- SiO2(101) (α-cristobalite, 4.9 single silanols/nm²), band of the Si-O stretch of OH bonded to Si (mixed with the motion of the slab's own bonds; 3 modes per cell) at the reacting site before the step Hf-O-H* + ZnEt2 → Hf-O-ZnEt* + C2H6 (earlier: HfCl4 binds at O-H and loses Cl as HCl, then H2O replaces the grafted group's Cl with OH, releasing HCl (three times)), in-plane cell area of 1.6 nm²: rev-vdW-DF2 average length of the bonds undergoing the stretching vibration 1.633 angstrom